DFT results

TPSS predicts that a neutral barium vacancy (VBa) in BaCd2P2 (P-3m1, trigonal) (vs. pure elements, 30 atoms/cell) (remark: doubtful: it includes the strain energy of another functional's geometry) has a defect formation enthalpy ΔHf of 4.8 eV. GGA-PBEsol gives a neutral platinum-on-nickel antisite (PtNi) in L10 NiPt (32-atom simulation cell, Pt-rich chemical potentials) a defect formation enthalpy ΔHf of 0.1 eV. GGA-PBEsol gives a neutral cobalt vacancy (VCo) in TaRhCo2 (P4/mmm, tetragonal) (vs. pure elements, 32 atoms/cell) a defect formation enthalpy ΔHf of 2.2 eV. r²SCAN predicts that a neutral molybdenum vacancy (VMo) in cubic BaMoO3 (vs. pure elements, 35 atoms/cell) has a defect formation enthalpy ΔHf of 1.0 eV. PET-OMat-S (machine-learned potential) predicts that a neutral Mg-on-Zn antisite in MgZnSe2 (R3m) (28-atom cell, from the pure elements) has a defect formation enthalpy ΔHf of -1.1 eV. GGA-PBE gives a neutral tellurium vacancy (VTe) (site 2 of 2) in Ge2STe (Cm, monoclinic) (vs. pure elements, 32 atoms/cell) (remark: doubtful: it includes the strain energy of another functional's geometry) a defect formation enthalpy ΔHf of 1.2 eV. PBE+D3(BJ) predicts that a neutral tin vacancy (VSn) in TiSnS4 (P-3m1, trigonal) (vs. pure elements, 24 atoms/cell) has a defect formation enthalpy ΔHf of 3.4 eV. MACE-MPA-0 (machine-learned potential) gives a neutral tin vacancy (VSn) (6-fold site) in Pt2Sn3 (P63/mmc, hexagonal) (30-atom simulation cell, Pt-rich chemical potentials) a defect formation enthalpy ΔHf of 0.5 eV. GGA-PBE predicts that a neutral sodium vacancy (VNa) in NaNCO (R3m, rhombohedral) (vs. pure elements, 52 atoms/cell) has a defect formation enthalpy ΔHf of 4.6 eV. SevenNet-0+D3(BJ) (machine-learned potential) predicts that a neutral oxygen interstitial (O_{i}) in HfZrS4 (P-3m1, trigonal) (vs. pure elements, 36 atoms/cell) has a defect formation enthalpy ΔHf of -1.1 eV. DFT-LDA predicts that a neutral tellurium vacancy (VTe) (site 3 of 3) in Mg2Zn4S3Te3 (P3m1, trigonal) (vs. pure elements, 36 atoms/cell) (remark: doubtful: it includes the strain energy of another functional's geometry) has a defect formation enthalpy ΔHf of 3.5 eV. MACE-MPA-0 (machine-learned potential) predicts that a neutral Ta vacancy in Ta (Im-3m) (32-atom cell, from the pure elements) has a defect formation enthalpy ΔHf of 2.9 eV. In experiments on Ta (bcc, Im-3m), the vacancy formation energy is 2.8 eV. DFT-LDA gives a neutral tin-on-tellurium antisite (SnTe) (site 2 of 2) in Sn2SSeTe2 (P3m1, trigonal) (vs. pure elements, 24 atoms/cell) a defect formation enthalpy ΔHf of 0.0 eV. PET-OMat-S (machine-learned potential) predicts that a neutral cobalt vacancy (VCo) in TiCoNi2Si2 (Pmc21, orthorhombic) (vs. pure elements, 24 atoms/cell) has a defect formation enthalpy ΔHf of 1.4 eV. GGA-PBE gives a neutral nitrogen vacancy (VN) (next to 3 Ge and 1 Si) in Ge3Si3N8 (R-3m, rhombohedral) (vs. pure elements, 28 atoms/cell) a defect formation enthalpy ΔHf of 3.3 eV. DFT-LDA gives a neutral sulfur-on-tin antisite (SSn) in TiSnS3Se (P3m1, trigonal) (vs. pure elements, 24 atoms/cell) (remark: doubtful: it includes the strain energy of another functional's geometry) a defect formation enthalpy ΔHf of 1.8 eV. PET-OMat-S (machine-learned potential) gives a neutral Si-on-Ti antisite in Ti2SiGe (C2/m) (28-atom cell, from the pure elements) (remark: doubtful: the cell's symmetry or starting geometry may have kept it from a lower structure) a defect formation enthalpy ΔHf of 1.5 eV. GGA-PBEsol gives a neutral hydrogen interstitial (H_{i}) in kotoite (Mg3B2O6) (vs. pure elements, 44 atoms/cell) a defect formation enthalpy ΔHf of 3.1 eV. PBE+D3(BJ) predicts that a neutral tin vacancy (VSn) (site 1 of 2) in TiSn2S3Se3 (P3m1, trigonal) (vs. pure elements, 36 atoms/cell) has a defect formation enthalpy ΔHf of 3.0 eV. SevenNet-l3i5 (machine-learned potential) gives a neutral nitrogen self-interstitial (N_{i}) in chalcopyrite beryllium silicon nitride (I-42d, tetragonal) (vs. pure elements, 32 atoms/cell) (remark: doubtful) a defect formation enthalpy ΔHf of 4.8 eV. GGA-PBE predicts that a neutral sodium vacancy (VNa) in NaAg2 (Fd-3m, cubic) (24-atom simulation cell, Ag-rich chemical potentials) has a defect formation enthalpy ΔHf of 0.8 eV. DFT-LDA gives a neutral Zn interstitial in zinc blende ZnS (F-43m) (32-atom cell, S-rich) a defect formation enthalpy ΔHf of 5.7 eV. GGA-PBEsol gives a neutral oxygen interstitial (O_{i}) in Si (silicon) (R-3m, rhombohedral) (-2% biaxial (111) strain, 32-atom supercell, elemental reference states) a defect formation enthalpy ΔHf of -2.6 eV. GGA-PBE gives a neutral hydrogen interstitial (H_{i}) in altaite (lead telluride) (32-atom simulation cell, Te-rich chemical potentials) (remark: doubtful: it includes the strain energy of another functional's geometry) a defect formation enthalpy ΔHf of 1.6 eV. GGA-PBE predicts that a neutral zirconium-on-germanium antisite (ZrGe) (site 2 of 2) in HfZrGe2O8 (I-4, tetragonal) (vs. pure elements, 24 atoms/cell) (remark: doubtful) has a defect formation enthalpy ΔHf of -4.9 eV. GGA-PBE predicts that a neutral Pb vacancy (8-fold site) in Pd3Pb2S2 (R-3m) (28-atom cell, from the pure elements) (remark: doubtful: it includes the strain energy of another functional's geometry) has a defect formation enthalpy ΔHf of 1.5 eV. PET-OMat-S (machine-learned potential) gives a neutral aluminum vacancy (VAl) (4-fold site) in theta-alumina (30-atom simulation cell, Al-rich chemical potentials) a defect formation enthalpy ΔHf of 11.9 eV. PBE+D3(BJ) predicts that a neutral tin vacancy (VSn) in romarchite (tin monoxide) (32-atom supercell at +0.5% equibiaxial strain parallel to (001), O-rich growth conditions) has a defect formation enthalpy ΔHf of -0.5 eV. PBE+D3(BJ) gives a neutral sulfur-on-tungsten antisite (SW) in TaWSSe3 (P3m1, trigonal) (vs. pure elements, 24 atoms/cell) a defect formation enthalpy ΔHf of 5.2 eV. GGA-PBEsol predicts that a neutral manganese vacancy (VMn) in KMnBi (P4/nmm, tetragonal) (vs. pure elements, 24 atoms/cell) has a defect formation enthalpy ΔHf of 0.3 eV. AM05 predicts that a neutral titanium vacancy (VTi) (site 1 of 2) in TiWTaC3 (Pm, monoclinic) (vs. pure elements, 24 atoms/cell) (remark: doubtful: it includes the strain energy of another functional's geometry) has a defect formation enthalpy ΔHf of 5.4 eV. r²SCAN predicts that a neutral Au-on-Ag antisite (next to 2 Ag, 1 Au, 5 Cu and 4 Sn) in AuAg3Cu8Sn4 (Cm) (32-atom cell, from the pure elements) has a defect formation enthalpy ΔHf of -0.2 eV.